First-principles data

Crystal, Space group, Method, Result
C₁₀H₁₂ClNO₃S, P-1, r2SCAN+rVV10, electric field gradient (EFG) Vzz at nitrogen nuclei -8.46 ×10²¹ V/m²; nitrogen electric field gradient (EFG) asymmetry parameter 0.43; N quadrupolar coupling constant CQ (absolute value) 4.18 MHz; highest NQR transition frequency for N 3.59 MHz; electric field gradient (EFG) Vzz at sulfur nuclei 5.52 ×10²¹ V/m²; sulfur electric field gradient (EFG) asymmetry parameter 0.08
Ni₂CoMn₃(PO₄)₆, P1, r2SCAN+U, electric field gradient (EFG) Vzz at cobalt nuclei 17.9 ×10²¹ V/m²; cobalt electric field gradient (EFG) asymmetry parameter 0.95; Co quadrupolar coupling constant CQ (absolute value) 182 MHz; highest NQR transition frequency for Co 35.1 MHz